{"formula": "PbO(001) surface", "sg": "P212121", "case": "13.0 Å thick", "xc": "HISS", "remark": "doubtful: it includes the strain energy of another functional's geometry", "surface formation energy [J m⁻²]": 0.24}
{"formula": "AuCu5(10-10) surface", "sg": "P-62m", "case": "7.8 Å thick", "xc": "PET-MAD-S 1.6 (machine-learned potential)", "surface formation energy [J m⁻²]": 1.65}
{"formula": "Ti2Nb2CN3(010) surface", "sg": "C2/m", "case": "6.1 Å thick", "xc": "DFT-r2SCAN", "nearest-neighbor distance averaged over all atoms [angstrom]": 2.012, "extent of the slab's atomic coordinates along the surface normal [angstrom]": 4.779, "closest atom–atom distance [angstrom]": 1.914}
{"formula": "ScMo3Fe8", "sg": "P3m1", "case": "neutral molybdenum vacancy defect (next to 12 Fe and 4 Mo), 36-atom host supercell", "xc": "DFT-PBEsol", "remark": "doubtful", "D(E) averaged from about 0.4 eV below to about 0.4 eV above EF [states/eV per atom]": 1.267, "spin polarization near EF [%]": -2.15, "total spin magnetic moment of the cell [μ_B]": 17.31, "max. atomic spin moment ms [μ_B]": 1.227}